Within PBEsol, diffusion of the pair of substitutional As and a vacancy on Si sites along the (011) twin boundary in C54 TiSi2 (lattice parameters labelled so that a < b < c) (remark: not checked against measurements) is found to have a segregation energy relative to the same defect in bulk TiSi2 (negative = favourable) of -0.61 eV.